Simulation summary

Ta2Nb4FeIr in Pm
functional: DFT-r2SCAN
ΔEf: -0.21 eV/atom

ordered Sn0.5Si2.5N4 in F-43m
functional: DFT-HSE06
unit cell dimension a: 7.948 Å
density ρ: 4.911 g cm⁻³
mean NN distance: 1.847 Å

B20 CoGe in P213, -3.6% biaxial strain in the (001) plane, other dimensions held
functional: PET-OMat-S (machine-learned potential)
energy difference ΔE with respect to the unstrained lattice: 39.66 meV atom⁻¹
average in-plane stress (tensile positive): -15.91 GPa

MgBeSe2 in I-42d
functional: DFT-HSE06
calculated direct gap Eg,dir: 3.684 eV

Mn3Sn2S2 in R-3m
functional: DFT-PBEsol
ΔEf: -0.42 eV/atom

K2N2Cl in C2/m, +2.25% uniaxial strain along [100]
functional: DFT-r2SCAN
unit cell dimension a: 7.656 Å
lattice constant b: 4.190 Å
c: 7.958 Å
density ρ: 1.993 g cm⁻³
mean NN distance: 2.192 Å
minimum first-shell coordination distance d_min of K: 2.758 Å

CI4 in I-42m, +1.6% uniaxial strain along [110], other dimensions held
functional: r2SCAN+D3(BJ)
energy difference ΔE with respect to the unstrained lattice: 0.369 meV atom⁻¹
σ (uniaxial, tension positive): 0.217 GPa

Cu4AlGa in Pmmm
functional: DFT-PBEsol
volume per atom: 12.3 Å^3/atom

Ta2Si in I4/mcm, +2.4% uniaxial strain along [110], other dimensions held
functional: vdW-DF3-opt1
calculated bandgap energy: 0.00 eV
experiment: unstrained Ta2Si (I4/mcm): band gap 0 eV (metallic, no gap)

La2ZnPtO6 in R-3
functional: TM
direction-averaged hole mass mh (harmonic mean): 1.948 m_e
E − E(P21/c): 8.98 meV atom⁻¹

Hf2TiN in Cmmm
functional: PET-MAD-S 1.6 (machine-learned potential)
ΔEf: -0.88 eV/atom

NiCo3Al4 in P4/mmm
functional: r2SCAN+rVV10
volume per atom: 11.3 Å^3/atom

KNbO3 in P4mm, +2% biaxial strain in the (110) plane, other dimensions held
functional: DFT-PBEsol
remark: doubtful
me*: 0.40 m_e

CrPt3Se8 in C2/m
functional: DFT-HSE06
calculated bandgap energy: 0.00 eV

MgIrLi2 in I4/mmm
functional: DFT-r2SCAN
second-order elastic constant C11: 75.94 GPa
second-order elastic constant C12: 104.1 GPa
second-order elastic constant C13: 51.60 GPa
second-order elastic constant C33: 62.96 GPa
second-order elastic constant C44: 36.57 GPa

ordered Sn0.25Ge0.75S0.5Te0.25Se0.25 in Cm
functional: DFT-PBEsol
unit cell dimension a: 26.87 Å
lattice constant b: 3.969 Å
c: 6.843 Å
density ρ: 5.551 g cm⁻³
mean NN distance: 2.668 Å
conventional-cell β: 95.16 °

HgBiAsSe in R3m
functional: DFT-PBEsol
lowest optical phonon frequency at Γ (imaginary shown as negative): 12.67 cm^-1

CaCdOS in P63mc
functional: SCAN
volume per atom: 19.5 Å^3/atom

CaGeS2O8 in R-3m
functional: DFT (LDA)
remark: doubtful
me*: 1.36 m_e

Pb2Sn2HgS5 in Cm, Cm order with 38% unlike pairs
functional: SevenNet-0 (machine-learned potential)
relative energy taking the Cm atomic ordering with 14% unlike-species pairs as zero: 2.012 meV atom⁻¹

RbYIn2Br6 in R3, -0.8% biaxial strain in the (10-10) plane
functional: DFT-r2SCAN
energy difference ΔE with respect to the unstrained lattice: 0.075 meV atom⁻¹
average in-plane stress (tensile positive): -0.033 GPa

MgMnCoPt in P42/mmc
functional: DFT-HSE06
DOS within ~0.4 eV of EF: 0.361 states/eV per atom
spin polarization near the Fermi level: -35.21 %
largest on-site spin moment: 4.014 μB

Ta2MnS2Se4 in P3m1, no spin
functional: rev-vdW-DF2
unit cell dimension a: 3.347 Å
c: 18.96 Å
density ρ: 7.194 g cm⁻³
mean NN distance: 2.502 Å

RhCu5 in C2/m
functional: PET-OMat-S (machine-learned potential)
lowest optical phonon frequency at Γ (imaginary shown as negative): 124.8 cm^-1